Computed values

Within LAK on r2SCAN geometries, an In atom (bonded to 6 O; 2.87 Å from the defect) at an O vacancy holding two H (charge +2; as one H on metal and a hydroxyl; the missing O was bonded to 2 In and 2 Zn; nearest metals Zn at 1.7 Å, Zn at 1.9 Å, In at 2.9 Å, In at 3.4 Å and Ga at 3.5 Å) in amorphous InGaZnO4 cooled from the melt at 270 K/ps (remark: such values missed their lab check, which had only other elements; a learned potential made the glass; includes a lasting rearrangement of the glass) is found to have a ¹¹⁵In NQCC (C_Q) of 280 MHz. Within r2SCAN, Mn→Ru substitution (Mn in place of Ru) at the Σ3 (111)[1-10] symmetric tilt GB in CsCl-structure RuAl (1 solute atom per 0.62 nm²) (remark: not checked against measurements) is found to have a minimum segregation energy over all sites, relative to a substitutional site in bulk RuAl (negative if bound) of -0.05 eV. an O vacancy with 2 N in place of 2 O beside it near the interface of amorphous HfO2 on amorphous InGa3Zn2O8 (0.2 Å into the amorphous HfO2 from interface 1) was studied in HSE06 (remark: one site in one model; the glass itself may hold the carrier; includes a wider rearrangement of the stack; the defect moves or rebonds away from this site; this method missed its lab check), where its thermodynamic charge-state transition energy (+3/+2) measured from the valence band top of amorphous InGa3Zn2O8 equals 2.63 eV. the conversion of surface-bound Al(CH3)2 and RhCl(CO)2 into surface-bound Al(CH3)2Cl and Rh(CO)2 on Rh(111) was studied in rev-vdW-DF2, where its Rh-Cl separation at the saddle point for the dissociating bond equals 2.75 Å, its Al–Cl distance in the transition state, forming bond equals 2.62 Å, its ν‡ (magnitude of the imaginary frequency, fixed slab) equals 72 cm-1, its net adsorbate charge at the transition state from Bader analysis equals 0.51 e and its zero-point energy contribution to the forward activation barrier equals -0.01 eV. Within r2SCAN+rVV10, 5L WSe2 (AbA BcB AbA BaB AbA) (stacking sequence read from the bottom up, capital letters denote anions) (remark: not checked against measurements) is found to have a change in average atomic-site electrostatic potential from layer 1 to layer 2 (numbered from the bottom up) of -38.7 mV, an interlayer electron transfer from layer 1 up to layer 2 of 1.35 ×10¹² cm⁻², a change in average atomic-site electrostatic potential from layer 2 to layer 3 (numbered from the bottom up) of 46.8 mV, an interlayer electron transfer from layer 2 up to layer 3 of -1.46 ×10¹² cm⁻², a change in average atomic-site electrostatic potential from layer 3 to layer 4 (numbered from the bottom up) of 0.2 mV and an interlayer electron transfer from layer 3 up to layer 4 of 0.02 ×10¹² cm⁻². The reaction Hf(CH3)2* + F* + CH4(g) → Hf(CH3)3* + HF(g) at the added Hf atom (originally bonded to 6 F) on HfF4(100) with a single extra HfF4 formula unit (1.52 nm² surface cell) was studied in HSE06-D3(BJ)//r2SCAN+rVV10 (remark: not checked against measurements), where its ligand-uptake reaction energy equals 2.21 eV. The etch step *OH + *OH → *O + H2O(g) (H2O forming from OH and a neighbouring OH; once the site has reacted with 2 HBr) on clean SrO-terminated (001) surface of tetragonal SrTiO3 (1.21 nm² surface cell) was studied in rev-vdW-DF2//r2SCAN+rVV10 (remark: not checked against measurements; a higher saddle may lie on the way; the initial surface may have a lower form; the product is barely a minimum; the saddle covers only a later part of the step; the saddle covers only part of the step), where its reverse barrier from the adsorbed products equals 0.01 eV. Within optB88-vdW//rev-vdW-DF2, CH3O* → CH3* + O* on the Mo/N-terminated β-Mo2N(001) surface (remark: not checked against measurements) is found to have a ΔE of reaction with adsorbates at infinite separation of -0.65 eV. A surface Cu atom (bonded to 9 Cu, and to 2 F of the adsorbate; 0.1 Å above the adsorbate-free surface's top heavy atom) beside reacted F2 (split into 2 × F (on Cu)) on clean Cu(111) (surface coverage 1.14 nm⁻²) was studied in r2SCAN ΔSCF on r2SCAN+rVV10 geometries (remark: its lab check passed, but had no case like this; other products may be lower), where its binding energy of the Cu 2p3/2 photoemission line (zero at the Fermi level, calibrated using one measured line) equals 932.17 eV, its Cu 2p3/2 binding energy shift relative to the substrate peak equals -0.63 eV, its Cu 2p3/2 core-level shift excluding final-state screening, relative to the same line of the substrate equals -0.77 eV and its ΔBE_final(Cu 2p3/2) vs. substrate peak equals 0.14 eV. A substitutional nickel impurity (Ni_C) in diamond (C) (overall spin moment 3 μB when the defect charge is -1, 2 μB when it is -2) was studied in DD-r2SCAN (remark: such values missed their lab check), where its reorganization energy in charge state -1, from the optimized geometry of charge state -2 equals 0.22 eV, its S (q = -1, from the q = -2 geometry) equals 4.9, its ħω_eff, charge state q = -1, along the -1/-2 configuration coordinate equals 45 meV, its reorganization energy in charge state -2, from the optimized geometry of charge state -1 equals 0.19 eV, its S (q = -2, from the q = -1 geometry) equals 4.3 and its ħω_eff, charge state q = -2, along the -1/-2 configuration coordinate equals 44 meV. gaseous RuH(OSi(NH2)3)(dmbd)(CO)2 (dmbd: 2,3-dimethylbutadiene) was studied in ωB97X-D3(BJ), where its μ equals 3.51 D. MoOI2* → MoOI* + I* on the Si-terminated (10-11) surface of hexagonal MoSi2 was studied in harmonic transition-state theory on r2SCAN+rVV10//rev-vdW-DF2 (remark: the same calculation in rev-vdW-DF2 missed its lab check on barriers; the barrier may be too low, as DFT didn't follow the whole path), where its decadic logarithm of the forward rate coefficient in s⁻¹ at 200 °C equals 5.6, its decadic logarithm of the forward rate coefficient in s⁻¹ at 300 °C equals 6.7 and its decadic logarithm of the forward rate coefficient in s⁻¹ at 400 °C equals 7.5.